Computed values

[r2SCAN] YAuCu4 (F-43m): density of states within about 0.2 eV of the Fermi level = 0.555 states/eV per atom, shear modulus (Hill average) = 38.90 GPa, Young's modulus (Hill average) = 106.2 GPa, elastic constant C11 = 185.3 GPa, elastic constant C12 = 103.3 GPa, elastic constant C44 = 37.58 GPa
[r²SCAN-L] RuFeIr4 (Pmmm): density of states within about 0.2 eV of the Fermi level = 1.004 states/eV per atom, spin polarisation near the Fermi level = -1.42 %, largest spin moment on one atom = 2.526 μB
[AM05] TaRhAl5 (P4/mmm): density of states within about 0.2 eV of the Fermi level = 0.459 states/eV per atom
[PBEsol] Sr2VGeO6 (Fm-3m), +1.5% shear deformation between [001] and [110]: density of states within about 0.2 eV of the Fermi level = 0.425 states/eV per atom, spin polarisation near the Fermi level = 100 %, largest spin moment on one atom = 0.966 μB, energy relative to the unstrained cell = 0.986 meV/atom, shear stress = 1.899 GPa
[WC] Rh2Pd3 (R-3m), at a pressure of 4 GPa: density of states within about 0.2 eV of the Fermi level = 1.720 states/eV per atom
[LDA] TiNbMo6 (P4/mmm), +4.5% shear deformation between [110] and [001]: density of states within about 0.2 eV of the Fermi level = 0.611 states/eV per atom
[HSE06] RhPt8 (I4/mmm), uniaxially strained by +1.5% along [001], zero transverse strain: density of states within about 0.2 eV of the Fermi level = 1.455 states/eV per atom, energy relative to the unstrained cell = 3.240 meV/atom, uniaxial stress, positive in tension = 4.505 GPa
[LDA] Cu4MnTe4 (I-42m): density of states within about 0.2 eV of the Fermi level = 0.448 states/eV per atom, spin polarisation near the Fermi level = 36.70 %, largest spin moment on one atom = 3.545 μB